Calculations on Ir on In's site in InAl3As4 in P-43m (an ordered alloy) with hybrid DFT (HSE06) yield a shortest Ir–As bond length, q = +2 of 2.38 Å, an off-center displacement of Ir (charge state +2) of 0.02 Å, a shortest Ir–As bond length, q = +1 of 2.40 Å, an off-center displacement of Ir (charge state +1) of 0.07 Å, a shortest Ir–As bond length, q = 0 of 2.42 Å and an off-center displacement of Ir (charge state 0) of 0.01 Å.